First-principles data

crystal & symmetry & system & functional & remark & formation energy [eV per atom] \\
\hline
Ru4PbSi3 & R3 & - & PBE & doubtful: it includes the strain energy of another functional's geometry & -0.18 \\
WMoN2 & Pmma & - & PBE & - & -0.32 \\
YMn3Nb3Ge6 & P6mm & - & PET-OMat-S (machine-learned potential) & - & -0.33 \\
ZrSiCSn & P3m1 & - & PET-MAD-S 1.6 (machine-learned potential) & - & 0.30 \\
In2Sb2SeTe5 & Pm & - & MACE-MPA-0 (machine-learned potential) & doubtful: it includes the strain energy of another functional's geometry & -0.24 \\
Ni8SiGe7 & Pm & - & SevenNet-0 (machine-learned potential) & - & -0.33 \\
CsNbO3 & R3m & - & MACE-MPA-0 (machine-learned potential) & - & -2.41 \\
LiAlCl4 & - & nanosheet & PBE & - & -1.66 \\